DFT results

ωB97M-V//ωB97X-D3(BJ) run on the reactant complex of the gas-phase protolysis Ti(NH2)Cl3 + NH3 → Ti(NH2)2Cl2 + HCl, singlet (remark: not checked against measurements) finished: enthalpy at 298 K relative to the separated reactants = -65.0 kJ/mol
PW6B95-D3(BJ)//ωB97X-D3(BJ) run on reactant complex of the gas-phase reaction Ru(C2H5)Cp(CO)2 + HOSiH2OSiH2OH → Ru(OSiH2OSiH2OH)Cp(CO)2 + C2H6, singlet; path: proton relay through the neighboring OH; second reactant: a molecular model of a pair of neighbouring silanols; surface modeled: silica (remark: not checked against measurements) finished: enthalpy at 298 K relative to the separated reactants = -28.4 kJ/mol
PBE0-D3(BJ)//ωB97X-D3(BJ) run on intermediate of the gas-phase silylation Rh(hfac)(CO)2 + SiH2Cl2 → Rh(SiHCl2)(CO)2 + Hhfac, singlet, whose only reacting bonds are the old Rh-O and the new Rh-Si; Hhfac: hexafluoroacetylacetone (enol), hfac: hexafluoroacetylacetonate (remark: not checked against measurements) finished: enthalpy at 298 K relative to the separated reactants = -7.0 kJ/mol
PBE0-D3(BJ)//ωB97X-D3(BJ) run on product complex of the gas-phase reaction Ru(dmpd)2 + SiH(NH2)3 → RuH(dmpd) + Si(NH2)3(CH(C(CH2)(CH3))2), singlet; second reactant: a molecular model of a hydride on nitride; surface modeled: silicon nitride; dmpd: 2,4-dimethylpentadienyl (remark: not checked against measurements) finished: enthalpy at 298 K relative to the separated reactants = -6.2 kJ/mol
PBE0-D3(BJ)//ωB97X-D3(BJ) run on pre-reaction complex of the gas-phase ligand exchange IrH₃F₃ + AlH₃ → IrH₄F₂ + AlH₂F, quartet spin state (remark: not checked against measurements; a species has a lower, rearranged form; strong spin-orbit coupling is left out; a species is a high-lying quartet, not what would really form) finished: enthalpy at 298 K relative to the separated reactants = -269.0 kJ/mol
r2SCAN-D4//ωB97X-D3(BJ) run on product complex of the gas-phase protolysis W((CH3)3CN)2(N(CH3)2)2 + HI → W((CH3)3CN)2(N(CH3)2)I + HN(CH3)2, calculated as a singlet (remark: not checked against measurements) finished: enthalpy at 298 K relative to the separated reactants = -125.6 kJ/mol
r2SCAN-D4//ωB97X-D3(BJ) (ωB97X-V for some structures) run on reactant complex of the gas-phase ligand exchange NiH(tmeda)Cl + BH3 → NiH2(tmeda) + BH2Cl, triplet; tmeda: tetramethylethylenediamine (remark: not checked against measurements; a ground state's spin is unsure) finished: enthalpy at 298 K relative to the separated reactants = -200.5 kJ/mol
PW6B95-D3(BJ)//ωB97X-D3(BJ) run on AlCl₂F···HCl precursor complex on the gas-phase protolysis pathway to AlCl₃ + HF, calculated as a singlet (remark: not checked against measurements) finished: enthalpy at 298 K relative to the separated reactants = -40.8 kJ/mol
r2SCAN-D4//ωB97X-D3(BJ) run on the reactant complex of the gas-phase ligand exchange Ni(tmeda)Cl2 + Al(C2H5)3 → Ni(tmeda)(C2H5)Cl + Al(C2H5)2Cl, triplet; tmeda: tetramethylethylenediamine (remark: not checked against measurements) finished: enthalpy at 298 K relative to the separated reactants = -92.2 kJ/mol
PBE0-D3(BJ)//ωB97X-D3(BJ) run on exit-channel complex of the gas-phase ReCl₅ + BH₃ → ReHCl₄ + BH₂Cl ligand exchange, on the triplet surface (remark: not checked against measurements; strong spin-orbit coupling is left out) finished: enthalpy at 298 K relative to the separated reactants = -122.8 kJ/mol
PW6B95-D3(BJ)//ωB97X-D3(BJ) run on product complex of the gas-phase protolysis Ir(acac)(CO)2 + (CH3)3CNH2 → Ir((CH3)3CNH)(CO)2 + Hacac, singlet; Hacac: acetylacetone (enol), acac: acetylacetonate (remark: not checked against measurements) finished: enthalpy at 298 K relative to the separated reactants = 91.3 kJ/mol
PBE0-D3(BJ)//ωB97X-D3(BJ) run on intermediate in the gas-phase exchange of ligands between RhF₆ and SiH₂I₂ to give RhF₅I and SiH₂FI, multiplicity 4, sole reacting bonds old Rh-F and new Si-F (remark: not checked against measurements) finished: enthalpy at 298 K relative to the separated reactants = -244.9 kJ/mol
ωB97M-V//ωB97X-D3(BJ) run on exit-channel complex of the gas-phase SiH₂I₂ + In(CH₃)₃ → SiHI₂CH₃ + InH(CH₃)₂ ligand exchange, calculated as a singlet (remark: not checked against measurements) finished: enthalpy at 298 K relative to the separated reactants = -65.0 kJ/mol
ωB97M-V//ωB97X-D3(BJ) run on exit-channel complex of the gas-phase GaF₃ + SiCl₄ → GaClF₂ + SiCl₃F ligand exchange, calculated as a singlet (remark: not checked against measurements) finished: enthalpy at 298 K relative to the separated reactants = -123.4 kJ/mol
r2SCAN-D4//ωB97X-D3(BJ) run on post-reaction adduct of the gas-phase exchange reaction WCl₆ + Al(N(CH₃)₂)3 → W(N(CH₃)₂)Cl₅ + Al(N(CH₃)₂)2Cl, calculated as a singlet (remark: not checked against measurements) finished: enthalpy at 298 K relative to the separated reactants = -168.7 kJ/mol
r2SCAN-D4//ωB97X-D3(BJ) run on reactant complex of the gas-phase abstraction Rh(Me-amd)(CO)2 + F → Rh(CH3NC(CH2)NCH3)(CO)2 + HF, doublet; Me-amd: N,N'-dimethylacetamidinate (remark: not checked against measurements) finished: enthalpy at 298 K relative to the separated reactants = -236.7 kJ/mol
PW6B95-D3(BJ)//ωB97X-D3(BJ) run on the reactant complex of the gas-phase ligand exchange AlF3 + Si(CH3)3(N(CH3)2) → Al(N(CH3)2)F2 + SiF(CH3)3, singlet (remark: not checked against measurements) finished: enthalpy at 298 K relative to the separated reactants = -186.7 kJ/mol
ωB97M-V//ωB97X-D3(BJ) run on reactant complex for gas-phase abstraction from Ta(CH₃)₃Cl₂ by CH₃ to give Ta(CH₃)₃Cl and CH₃Cl, calculated as a doublet (remark: not checked against measurements; strong spin-orbit coupling is left out) finished: enthalpy at 298 K relative to the separated reactants = -1.9 kJ/mol
ωB97M-V//ωB97X-D3(BJ) run on reactant complex of the gas-phase reaction Ru(acac)2(CO) + SiH3NHSiH3 → RuH(N(SiH3)2)(acac)2(CO), singlet; second reactant: a molecular model of an imide bridge; surface modeled: silicon nitride; acac: acetylacetonate (remark: not checked against measurements) finished: enthalpy at 298 K relative to the separated reactants = -106.5 kJ/mol
PW6B95-D3(BJ)//ωB97X-D3(BJ) run on pre-reaction adduct of Ta(N(CH₃)₂)5 and CH₃OH on the gas-phase protolysis path yielding Ta(N(CH₃)₂)4(CH₃O) + HN(CH₃)₂, calculated as a singlet (remark: not checked against measurements) finished: enthalpy at 298 K relative to the separated reactants = -34.1 kJ/mol
r2SCAN-D4//ωB97X-D3(BJ) run on the product complex of the gas-phase ligand exchange Zr(CH3)Cl3 + Al(CH3)3 → Zr(CH3)2Cl2 + Al(CH3)2Cl, singlet (remark: not checked against measurements) finished: enthalpy at 298 K relative to the separated reactants = -59.1 kJ/mol
ωB97M-V//ωB97X-D3(BJ) run on reactant complex of the gas-phase ligand exchange BCl3 + Si(CH3)3(N(CH3)2) → BCl2N(CH3)2 + SiCl(CH3)3, calculated as a singlet (remark: not checked against measurements) finished: enthalpy at 298 K relative to the separated reactants = -112.9 kJ/mol
PW6B95-D3(BJ)//ωB97X-D3(BJ) run on reactant complex of the gas-phase protolysis Ta((CH3)3CN)(N(CH3)2)3 + H2O2 → Ta((CH3)3CN)(N(CH3)2)2(OOH) + HN(CH3)2, calculated as a singlet (remark: not checked against measurements) finished: enthalpy at 298 K relative to the separated reactants = -28.0 kJ/mol
PBE0-D3(BJ)//ωB97X-D3(BJ) run on product complex of the gas-phase ligand exchange Ru(Me-amd)2(CO)2 + AlCl3 → Ru(Me-amd)Cl(CO)2 + Al(Me-amd)Cl2, singlet; Me-amd: N,N'-dimethylacetamidinate (remark: not checked against measurements) finished: enthalpy at 298 K relative to the separated reactants = -198.6 kJ/mol